Computed values

r²SCAN+rVV10 gives the ligand transfer F* + In(CH3)3 → CH3* + InF(CH3)2, which hands CH3 to a top Sc atom (originally bonded to 5 F) on five-coordinate site of ScF3(100) (1.62 nm² supercell) (remark: not checked against measurements) an adsorption energy before reaction (negative if bound) of -1.66 eV and a reaction energy from the separated reactants to the separated products, in the surface's lowest form found of 1.50 eV.

RPBE//r²SCAN+rVV10 predicts that the reaction SiH3(g) + H* → SiH4(g) (abstraction by a radical) at a surface C atom on diamond(001)-(2×1):H (1.01 nm² supercell) (remark: not checked against measurements) has an adsorption energy before reaction (negative if bound) of 0.07 eV, a reaction energy from separated reactants to separated products of 0.55 eV, a ΔE_rxn from the separated reactants to the adsorbed products, prior to desorption of 0.67 eV and an energy of desorption of the gaseous product of -0.12 eV.

HSE06-D3(BJ)//r²SCAN+rVV10 with a ωB97M-V cluster correction gives the etch step Br2(g) → Br (on a further Si) + Br (on a further Si), with the surface's Si-Si parted (the first reaction of Br2 near the Si-Si back bond of (*Si)SiF3; once the site has reacted with 2 F2) on Si(100)-(2×1):F with one F per dimer atom (cell area 1.18 nm²) (remark: not checked against measurements) a reactant adsorption energy (negative if bound) of -0.25 eV and a ΔE_rxn from isolated reactants to product of -2.88 eV.

HSE06-D3(BJ)//r²SCAN+rVV10 with a ωB97M-V cluster correction gives the etch step (*Ge)2(*GeI)GeI + HI(g) → (*Ge)(*GeI)GeI2 + *GeH (HI breaking the Ge-Ge back bond) on Ge(100)-(2×1):I with one I per dimer atom (cell area 1.28 nm²) (remark: not checked against measurements) a reactant adsorption energy (negative if bound) of -0.28 eV and a ΔE_rxn from isolated reactants to product of 0.94 eV.

rev-vdW-DF2//r²SCAN+rVV10 gives the reaction AsH2C(CH3)3(g) → AsHC(CH3)3* + H* (dissociative adsorption; AsHC(CH3)3 goes to the In atom and H to the P atom) at two top atoms that face each other across a trough (bare In and bare P) on clean InP(110) (1.47 nm² cell) (remark: not checked against measurements) a reactant adsorption energy (negative if bound) of -0.87 eV and a reaction energy ΔEr with respect to the isolated reactants of -0.75 eV.

HSE06-D3(BJ)//r²SCAN+rVV10 gives the etch step (*O)2SiF2 + CHF3(g) → (*O)SiF3 + *OCHF2 (CHF3 breaking the Si-O back bond; once the site has reacted with 1 HF) on a-SiO2 (4.1 F/nm²) (at the Si atom initially bonded to two F (1.56, 1.57 Å) and two O (1.60, 1.60 Å), 1.60 Å bond cleaved, 1.45 nm² surface cell) (remark: not checked against measurements; one patch of a glass that a learned potential made; one site of one small amorphous model; the surface is metastable, as it has a lower form) a reactant adsorption energy (negative if bound) of -0.27 eV, a ΔE_rxn from isolated reactants to product of -0.27 eV and a reaction energy at the most favourable site found (product relative to separated reactants) of -0.29 eV.

r²SCAN+rVV10 gives the reaction S-H* + SiH3(NiPr2) → S-SiH3* + HNiPr2 (first ligand exchange) on zb-ZnS(110) at one H2S per top-layer Zn, with 1/3 of the H2S dissociated into SH and H (1.22 nm² supercell) (remark: not checked against measurements; the reference surface relaxed to a lower form) an adsorption energy before reaction (negative if bound) of -0.47 eV, a reaction energy from separated reactants to separated products of 0.53 eV, an energy of reaction from isolated reactants to isolated products, at the best site identified of -0.42 eV, a ΔE_rxn from the separated reactants to the adsorbed products, prior to desorption of -0.67 eV and an energy of desorption of the gaseous product of 1.19 eV.

r²SCAN+rVV10 gives the reaction AlMe2(OiPr) → AlMe(OiPr)* + Me* (dissociative adsorption) on bare monoclinic ZrO2(-111) (1.33 nm² cell) (remark: not checked against measurements) a reactant adsorption energy (negative if bound) of -3.32 eV, a reaction energy ΔEr with respect to the isolated reactants of -2.99 eV and a ΔE from the isolated reactants to the product at the lowest-energy site found of -3.14 eV.

r²SCAN+rVV10 gives the reaction Al(CH3)3(g) → Al(CH3)2* + CH3* (dissociative adsorption; Al(CH3)2 goes to the C atom and CH3 to the Si atom) at an atom of a step's edge and a top atom bonded to it (bare C and bare Si) on otherwise hydrogen-terminated 4H-SiC(0001) surface with steps one bilayer high (2.62 nm² supercell) (remark: not checked against measurements) an adsorption energy before reaction (negative if bound) of -0.45 eV.

r²SCAN+rVV10 gives the reaction H2O(g) → OH* + H* (dissociative adsorption; OH goes to the Ga atom and H to the As atom) at two top atoms that face each other across a trough (bare Ga and bare As) on GaAs(110) clean surface (1.35 nm² supercell) (remark: not checked against measurements) an adsorption energy before reaction (negative if bound) of -0.97 eV and an energy of reaction, from isolated reactants to product of -0.23 eV.

r²SCAN+rVV10 gives the ligand transfer O* + Hacnac → O-H* + acnac* (acnac = 4-iminopent-2-en-2-olate), which hands acnac to a top Al atom (originally bonded to 3 O) on α-Al2O3 (0001), clean surface (1.37 nm² supercell) (remark: not checked against measurements) an adsorption energy before reaction (negative if bound) of -2.55 eV, a reaction energy referenced to the separated reactants of -2.93 eV and a ΔE_rxn from separated reactants to product, lowest-energy surface structure found of -3.15 eV.

HSE06-D3(BJ)//r²SCAN+rVV10 predicts that the reaction O-H* + Hf(NMe2)4 → O-Hf(NMe2)3* + HNMe2 (first ligand exchange) on hydroxylated m-HfO2(-111) (2.3 terminal OH, 2.3 bridging OH and 2.3 H2O nm⁻²) (cell area 1.31 nm²) (remark: not checked against measurements; includes a rearrangement of the surface) has a reactant adsorption energy (negative if bound) of -1.88 eV.

r²SCAN+rVV10 gives the reaction O-H* + Sn(tBu)(NMe2)3 → O-Sn(tBu)(NMe2)2* + HNMe2 (first ligand exchange) on hydroxylated bixbyite In2O3(111) surface with a bridging OH density of 3.4 nm⁻² (1.78 nm² supercell) (remark: not checked against measurements) an adsorption energy before reaction (negative if bound) of -1.87 eV, a reaction energy from separated reactants to separated products of -1.07 eV, an energy of reaction from isolated reactants to isolated products, at the best site identified of -2.08 eV, a ΔE_rxn from the separated reactants to the adsorbed products, prior to desorption of -1.91 eV and an energy of desorption of the gaseous product of 0.84 eV.

rev-vdW-DF2//r²SCAN+rVV10 gives the etch step (*N)2ZrF2 + HF(g) → (*N)ZrF3 + *NH (HF breaking the Zr-N back bond; once the site has reacted with 1 HF; Zr in place of the reacting Si atom; the site also has a dative bond to *NH; the site also has a dative bond to *NH2) on β-Si3N4(0001) with 6.0 NH2 and 6.0 NH per nm² (1.50 nm² cell) (remark: not checked against measurements) a reactant adsorption energy (negative if bound) of -0.80 eV and a ΔE_rxn from isolated reactants to product of -1.31 eV.

rev-vdW-DF2//r²SCAN+rVV10 gives the reaction GaCl3(g) + NH2* → NH(GaCl2)* + HCl(g) (exchange with a surface group; the two bonds swap partners) at a surface In atom on otherwise clean (10-10)-oriented InN surface (H adsorbed on a neighbouring N atom, 1.61 nm² slab cell) (remark: not checked against measurements; the surface rearranged as it relaxed) an adsorption energy before reaction (negative if bound) of -3.09 eV and a reaction energy from separated reactants to separated products of 0.51 eV.

ωB97M-V//r²SCAN+rVV10 gives the ligand transfer F* + SnCl4 → Cl* + SnFCl3, which hands Cl to a top Hf atom (originally bonded to 6 F) on (100) surface of HfF4 (1.52 nm² supercell) (remark: not checked against measurements) an adsorption energy before reaction (negative if bound) of -0.80 eV, a reaction energy from the separated reactants to the separated products of 0.58 eV, a ΔE_rxn (separated reactants → adsorbed products, before desorption) of -0.44 eV and a ΔE_des of the gaseous product of 1.02 eV.

HSE06-D3(BJ)//r²SCAN+rVV10 predicts that the reaction AsH2C(CH3)3(g) → AsHC(CH3)3* + H* (dissociative adsorption; AsHC(CH3)3 goes to the In atom and H to the As atom) at two bonded surface atoms (bare In and bare As) on InAs(110) clean surface (1.57 nm² supercell) (remark: not checked against measurements) has an adsorption energy before reaction (negative if bound) of -1.18 eV and an energy of reaction, from isolated reactants to product of -1.02 eV.

RPBE//r²SCAN+rVV10 gives the etch step CH3F(g) → CH3 (on 1 O) + F (on 2 Ga), with the surface's Ga-O parted (CH3F breaking its C-F bond) on pristine β-Ga2O3(010) (cell area 1.37 nm²) (remark: not checked against measurements; the surface is metastable, as it has a lower form) a reactant adsorption energy (negative if bound) of -0.21 eV and a ΔE_rxn from isolated reactants to product of -1.45 eV.

r²SCAN+rVV10 gives the reaction H2O → OH* + H* (dissociative adsorption) on Cu(100) clean surface (1.01 nm² supercell) (remark: not checked against measurements) an adsorption energy before reaction (negative if bound) of -0.49 eV, an energy of reaction, from isolated reactants to product of -0.66 eV and a reaction energy relative to the separated reactants, product at the best site found of -0.81 eV.

ωB97M-V//r²SCAN+rVV10 gives the ligand transfer F* + HCOOH → HCOO* + HF, which hands HCOO to a top Zr atom (originally bonded to 6 F) on ZrF4 (β polymorph), (-111) surface (1.80 nm² supercell) (remark: not checked against measurements) an adsorption energy before reaction (negative if bound) of -1.27 eV, a ΔE_rxn (separated reactants → adsorbed products, before desorption) of 0.31 eV and a reaction energy from the separated reactants to the separated products, in the surface's lowest form found of 0.07 eV.